First-principles data

Q: What does HSE06 give for AlGa₃InN₅ (space group R3m)?
A: The computed band gap is 2.0 eV.

Task: estimate the LAK result for Al₃InP₂Sb₂ (space group Cm) (remark: doubtful: it includes the strain energy of another functional's geometry).
Answer: formation energy -0.4 eV/atom

Q: What does HSE12s give for GaCoMn (space group I4mm)?
A: The density of states within about 0.2 eV of the Fermi level is 0.353 states/eV per atom, the spin polarisation near the Fermi level is -36.72 % and the largest spin moment on one atom is 4.346 μB.

Q: What does LDA give for orthorhombic barium titanium oxide ([001]–[010] shear strain: +0.75%)?
A: The computed band gap is 2.1 eV.
When unstrained BaTiO3 (tetragonal, P4mm) is measured, the band gap is 3.3 eV.

Task: estimate the r2SCAN result for K₂CsBr₃ (space group Immm) (at 2 gigapascals).
Answer: lattice constant a 4.609 Å, lattice constant b 6.688 Å, lattice constant c 14.17 Å, density 3.429 g/cm³, mean distance to the nearest neighbour 3.211 Å and shortest distance from Br to its first shell of neighbours 3.165 Å

Q: What does PET-MAD-S 1.6 (machine-learned potential) give for NaIn2BiI6 (space group R3) (remark: without LO-TO splitting)?
A: The highest zone-center phonon is 125 cm-1.

Task: estimate the GAM result for GeSi₅N₈ (space group F4̄3m) (+1.6% uniaxial strain parallel to [111]).
Answer: energy relative to the unstrained cell 4.150 meV/atom and uniaxial stress, positive in tension 10.29 GPa

Task: estimate the PBEsol result for Ruddlesden–Popper Cs2CdCl4 (space group I4/mmm) (remark: without LO-TO splitting).
Answer: highest zone-center phonon 235 cm-1

Q: What does HSE06 give for Sc₂Sr₃O₇ (space group I4/mmm)?
A: The volume is 14 Å³/atom.

Task: estimate the HISS result for cubic trihafnium tetranitride (+1.5% uniaxial strain parallel to [110]).
Answer: lowest optical phonon at the zone centre (negative if imaginary) 93.05 cm⁻¹

Q: What does r2SCAN give for Rh₂TiY (space group P4/mmm)?
A: The computed band gap is 0.0 eV.

Q: What does PBEsol give for Ga₄HgSb₄Te (space group R3m)?
A: The lowest optical phonon at the zone centre (negative if imaginary) is 21.01 cm⁻¹.

Task: estimate the HSE06 result for Al₃InN₂P₂ (space group P3m1).
Answer: elastic constant C13 69.11 GPa, elastic constant C33 246.1 GPa, elastic constant C44 48.49 GPa, Poisson's ratio (Hill average) 0.292, Vickers hardness (empirical estimate) 8.525 GPa and longitudinal speed of sound in a polycrystal 7.302 km/s

Task: estimate the HSE06 result for Ga₃NPSb (space group P3m1) (at 6 gigapascals).
Answer: volume 19 Å³/atom

Q: What does HISS+SOC give for NiRhMo₂ (space group I4/mmm)?
A: The computed band gap is 0.0 eV.

Q: What does r2SCAN give for ZnCdMgO₃ (space group P3̄m1)?
A: The lowest optical phonon at the zone centre (negative if imaginary) is 60.02 cm⁻¹.

Task: estimate the r2SCAN result for Sr₄O₂SBr₂ (space group C2/m).
Answer: lowest optical phonon at the zone centre (negative if imaginary) 36.62 cm⁻¹, mean electronic relative permittivity 3.364 and long-wavelength refractive index (mean over directions) 1.834

Q: What does LDA give for Hf2ZrTiS4Se4 (space group C2/m) (remark: doubtful: it includes the strain energy of another functional's geometry)?
A: The energy of mixing from HfZrS2Se2 and HfTiS2Se2 in the P2/m structure is 5.463 meV/atom.

Task: estimate the LDA result for TiZrZnMgN₄ (space group P2/m) (remark: doubtful).
Answer: hole mass (harmonic mean over directions) 0.749 m_e

Q: What does r2SCAN give for Be₂PbSnSeTe₃ (space group Pm)?
A: The hole mass (harmonic mean over directions) is 0.282 m_e.

Task: estimate the PBEsol+D3 result for LiAg3I4 (space group I-42m) (+3% biaxial strain in the (001) plane).
Answer: computed band gap 2.1 eV

Task: estimate the SevenNet-0 (machine-learned potential) result for GaCoOsTi (space group F4̄3m).
Answer: longitudinal speed of sound in a polycrystal 4.853 km/s, transverse speed of sound in a polycrystal 1.966 km/s and elastic Debye temperature 276.9 K

Q: What does HSE06 give for YTiIr2 (space group P4/mmm)?
A: The volume is 17 Å³/atom.

Task: estimate the r²SCAN+SOC result for Al₃Pd₂Fe (space group P3̄m1) (remark: not the ground state).
Answer: magnetic moment 0.3 μB/atom